DFT results

[DFT-r2SCAN] Pt3Cu12Au (P4/mmm): plasma frequency = 6.16 eV, rms Fermi velocity = 7.94 ×10⁵ m/s, resistivity times mean free path = 11.0 ×10⁻¹⁶ Ω m², lowest plasma frequency = 5.99 eV, highest plasma frequency = 6.24 eV, resistivity times mean free path along best axis = 10.7 ×10⁻¹⁶ Ω m²
[DFT-r2SCAN] TbCr4Al8 (I4/mmm): plasma frequency = 2.16 eV, rms Fermi velocity = 3.30 ×10⁵ m/s, resistivity times mean free path = 36.4 ×10⁻¹⁶ Ω m², lowest plasma frequency = 1.61 eV, highest plasma frequency = 2.38 eV, resistivity times mean free path along best axis = 30.4 ×10⁻¹⁶ Ω m²
[DFT-r2SCAN] V2FeNi6 (C2/m): plasma frequency = 2.99 eV, rms Fermi velocity = 2.18 ×10⁵ m/s, resistivity times mean free path = 13.7 ×10⁻¹⁶ Ω m², lowest plasma frequency = 2.45 eV, highest plasma frequency = 3.27 eV, resistivity times mean free path along best axis = 11.9 ×10⁻¹⁶ Ω m²
[DFT-r2SCAN] Y2Ni2Pt5Al (P4/mbm): plasma frequency = 2.91 eV, rms Fermi velocity = 3.07 ×10⁵ m/s, resistivity times mean free path = 19.7 ×10⁻¹⁶ Ω m², lowest plasma frequency = 2.75 eV, highest plasma frequency = 3.20 eV, resistivity times mean free path along best axis = 17.1 ×10⁻¹⁶ Ω m²
[DFT-r2SCAN] TaFeSi (Cmcm): plasma frequency = 2.73 eV, rms Fermi velocity = 2.89 ×10⁵ m/s, resistivity times mean free path = 20.6 ×10⁻¹⁶ Ω m², lowest plasma frequency = 2.38 eV, highest plasma frequency = 3.05 eV, resistivity times mean free path along best axis = 16.1 ×10⁻¹⁶ Ω m²
[DFT-r2SCAN] Zr2Ni2Zn (Immm): plasma frequency = 3.94 eV, rms Fermi velocity = 3.34 ×10⁵ m/s, resistivity times mean free path = 11.8 ×10⁻¹⁶ Ω m², lowest plasma frequency = 2.99 eV, highest plasma frequency = 4.86 eV, resistivity times mean free path along best axis = 9.07 ×10⁻¹⁶ Ω m²
[DFT-r2SCAN] La2Pd5Zn5 (Pmmm): plasma frequency = 4.54 eV, rms Fermi velocity = 5.13 ×10⁵ m/s, resistivity times mean free path = 13.6 ×10⁻¹⁶ Ω m², lowest plasma frequency = 3.58 eV, highest plasma frequency = 5.92 eV, resistivity times mean free path along best axis = 8.28 ×10⁻¹⁶ Ω m²
[DFT-r2SCAN] ordered La2AgGa0.5Al0.5 (R-3m): plasma frequency = 2.48 eV, rms Fermi velocity = 2.80 ×10⁵ m/s, resistivity times mean free path = 26.5 ×10⁻¹⁶ Ω m², lowest plasma frequency = 2.47 eV, highest plasma frequency = 2.48 eV, resistivity times mean free path along best axis = 26.4 ×10⁻¹⁶ Ω m²
[DFT-r2SCAN] NiIr2Zn3 (Cmmm): plasma frequency = 5.73 eV, rms Fermi velocity = 6.52 ×10⁵ m/s, resistivity times mean free path = 10.6 ×10⁻¹⁶ Ω m², lowest plasma frequency = 5.28 eV, highest plasma frequency = 6.00 eV, resistivity times mean free path along best axis = 9.78 ×10⁻¹⁶ Ω m²
[DFT-r2SCAN] SrCu2P2 (I4/mmm): plasma frequency = 2.49 eV, rms Fermi velocity = 4.38 ×10⁵ m/s, resistivity times mean free path = 37.8 ×10⁻¹⁶ Ω m², lowest plasma frequency = 2.46 eV, highest plasma frequency = 2.51 eV, resistivity times mean free path along best axis = 34.6 ×10⁻¹⁶ Ω m²
[DFT-r2SCAN] Ce2Ni3Os (R-3m): plasma frequency = 3.19 eV, rms Fermi velocity = 2.38 ×10⁵ m/s, resistivity times mean free path = 12.3 ×10⁻¹⁶ Ω m², lowest plasma frequency = 3.18 eV, highest plasma frequency = 3.19 eV, resistivity times mean free path along best axis = 12.1 ×10⁻¹⁶ Ω m²
[DFT-r2SCAN] Th8Al4H11 (P-42m): plasma frequency = 1.32 eV, rms Fermi velocity = 2.15 ×10⁵ m/s, resistivity times mean free path = 65.2 ×10⁻¹⁶ Ω m², lowest plasma frequency = 1.16 eV, highest plasma frequency = 1.40 eV, resistivity times mean free path along best axis = 57.9 ×10⁻¹⁶ Ω m²
[DFT-r2SCAN] Pd14ZnAl (P4/mmm): plasma frequency = 4.84 eV, rms Fermi velocity = 3.60 ×10⁵ m/s, resistivity times mean free path = 9.17 ×10⁻¹⁶ Ω m², lowest plasma frequency = 4.34 eV, highest plasma frequency = 5.07 eV, resistivity times mean free path along best axis = 8.54 ×10⁻¹⁶ Ω m²
[DFT-r2SCAN] Y2WIr3 (P6_3/mmc): plasma frequency = 3.88 eV, rms Fermi velocity = 3.69 ×10⁵ m/s, resistivity times mean free path = 13.1 ×10⁻¹⁶ Ω m², lowest plasma frequency = 3.05 eV, highest plasma frequency = 5.14 eV, resistivity times mean free path along best axis = 7.81 ×10⁻¹⁶ Ω m²
[DFT-r2SCAN] Zr3Ni2AuAl3 (P-62m): plasma frequency = 2.63 eV, rms Fermi velocity = 3.07 ×10⁵ m/s, resistivity times mean free path = 23.3 ×10⁻¹⁶ Ω m², lowest plasma frequency = 2.07 eV, highest plasma frequency = 3.48 eV, resistivity times mean free path along best axis = 12.2 ×10⁻¹⁶ Ω m²
[DFT-r2SCAN] Sr2Pd3CuGe4 (P-4m2): plasma frequency = 4.74 eV, rms Fermi velocity = 5.83 ×10⁵ m/s, resistivity times mean free path = 13.5 ×10⁻¹⁶ Ω m², lowest plasma frequency = 4.50 eV, highest plasma frequency = 4.86 eV, resistivity times mean free path along best axis = 12.0 ×10⁻¹⁶ Ω m²
[DFT-r2SCAN] Sc2Pd4Au3 (C2/m): plasma frequency = 3.89 eV, rms Fermi velocity = 4.56 ×10⁵ m/s, resistivity times mean free path = 16.0 ×10⁻¹⁶ Ω m², lowest plasma frequency = 3.38 eV, highest plasma frequency = 4.55 eV, resistivity times mean free path along best axis = 12.2 ×10⁻¹⁶ Ω m²
[DFT-r2SCAN] RuCu2Zn5 (I4/mmm): plasma frequency = 5.09 eV, rms Fermi velocity = 6.51 ×10⁵ m/s, resistivity times mean free path = 13.2 ×10⁻¹⁶ Ω m², lowest plasma frequency = 4.14 eV, highest plasma frequency = 5.50 eV, resistivity times mean free path along best axis = 11.2 ×10⁻¹⁶ Ω m²
[DFT-r2SCAN] ScFe2Al10 (Cmcm): plasma frequency = 2.01 eV, rms Fermi velocity = 2.72 ×10⁵ m/s, resistivity times mean free path = 36.1 ×10⁻¹⁶ Ω m², lowest plasma frequency = 1.69 eV, highest plasma frequency = 2.21 eV, resistivity times mean free path along best axis = 29.9 ×10⁻¹⁶ Ω m²
[DFT-r2SCAN] TiPtZnAl (F-43m): plasma frequency = 4.06 eV, rms Fermi velocity = 4.26 ×10⁵ m/s, resistivity times mean free path = 13.7 ×10⁻¹⁶ Ω m²
[DFT-r2SCAN] ScHf3Zr6 (C2/m): plasma frequency = 1.98 eV, rms Fermi velocity = 1.96 ×10⁵ m/s, resistivity times mean free path = 26.9 ×10⁻¹⁶ Ω m², lowest plasma frequency = 1.54 eV, highest plasma frequency = 2.54 eV, resistivity times mean free path along best axis = 18.5 ×10⁻¹⁶ Ω m²
[DFT-r2SCAN] La3Pd4Ga4 (Immm): plasma frequency = 3.62 eV, rms Fermi velocity = 4.10 ×10⁵ m/s, resistivity times mean free path = 16.2 ×10⁻¹⁶ Ω m², lowest plasma frequency = 2.45 eV, highest plasma frequency = 4.43 eV, resistivity times mean free path along best axis = 10.8 ×10⁻¹⁶ Ω m²
[DFT-r2SCAN] ZrPd3Zn2 (P4/mmm): plasma frequency = 4.85 eV, rms Fermi velocity = 5.92 ×10⁵ m/s, resistivity times mean free path = 13.2 ×10⁻¹⁶ Ω m², lowest plasma frequency = 4.40 eV, highest plasma frequency = 5.06 eV, resistivity times mean free path along best axis = 11.2 ×10⁻¹⁶ Ω m²
[DFT-r2SCAN] ordered Hf0.5Zr0.5Fe5 (Pmmm): plasma frequency = 4.25 eV, rms Fermi velocity = 4.50 ×10⁵ m/s, resistivity times mean free path = 13.5 ×10⁻¹⁶ Ω m², lowest plasma frequency = 3.89 eV, highest plasma frequency = 4.73 eV, resistivity times mean free path along best axis = 10.5 ×10⁻¹⁶ Ω m²
[r2SCAN+rVV10] PtBi2 (Pbca): plasma frequency = 2.58 eV, rms Fermi velocity = 5.31 ×10⁵ m/s, resistivity times mean free path = 41.3 ×10⁻¹⁶ Ω m², lowest plasma frequency = 2.45 eV, highest plasma frequency = 2.69 eV, resistivity times mean free path along best axis = 38.9 ×10⁻¹⁶ Ω m²
[DFT-r2SCAN] CoPdRhS4 (Imma): plasma frequency = 2.43 eV, rms Fermi velocity = 2.82 ×10⁵ m/s, resistivity times mean free path = 26.1 ×10⁻¹⁶ Ω m², lowest plasma frequency = 2.01 eV, highest plasma frequency = 2.97 eV, resistivity times mean free path along best axis = 17.8 ×10⁻¹⁶ Ω m²
[DFT-r2SCAN] RhPtAgIn (F-43m): plasma frequency = 5.26 eV, rms Fermi velocity = 9.63 ×10⁵ m/s, resistivity times mean free path = 17.3 ×10⁻¹⁶ Ω m²
[DFT-r2SCAN] Pd8AlSe2 (C2/m): plasma frequency = 3.23 eV, rms Fermi velocity = 3.85 ×10⁵ m/s, resistivity times mean free path = 19.4 ×10⁻¹⁶ Ω m², lowest plasma frequency = 2.66 eV, highest plasma frequency = 3.53 eV, resistivity times mean free path along best axis = 15.8 ×10⁻¹⁶ Ω m²
[DFT-r2SCAN] Ni2Rh2Zn3 (C2/m): plasma frequency = 4.23 eV, rms Fermi velocity = 3.84 ×10⁵ m/s, resistivity times mean free path = 12.4 ×10⁻¹⁶ Ω m², lowest plasma frequency = 3.34 eV, highest plasma frequency = 5.17 eV, resistivity times mean free path along best axis = 9.04 ×10⁻¹⁶ Ω m²
[DFT-r2SCAN] Pr8C8Cl5 (P2_1/c): plasma frequency = 2.94 eV, rms Fermi velocity = 5.53 ×10⁵ m/s, resistivity times mean free path = 33.8 ×10⁻¹⁶ Ω m², lowest plasma frequency = 0.42 eV, highest plasma frequency = 4.54 eV, resistivity times mean free path along best axis = 15.1 ×10⁻¹⁶ Ω m²
[DFT-r2SCAN] ScHf2Zr (Imm2): plasma frequency = 3.07 eV, rms Fermi velocity = 3.67 ×10⁵ m/s, resistivity times mean free path = 20.0 ×10⁻¹⁶ Ω m², lowest plasma frequency = 2.46 eV, highest plasma frequency = 3.65 eV, resistivity times mean free path along best axis = 14.3 ×10⁻¹⁶ Ω m²
[DFT-r2SCAN] ScFeCo2 (R-3m): plasma frequency = 3.23 eV, rms Fermi velocity = 2.83 ×10⁵ m/s, resistivity times mean free path = 16.4 ×10⁻¹⁶ Ω m², lowest plasma frequency = 2.73 eV, highest plasma frequency = 3.46 eV, resistivity times mean free path along best axis = 14.9 ×10⁻¹⁶ Ω m²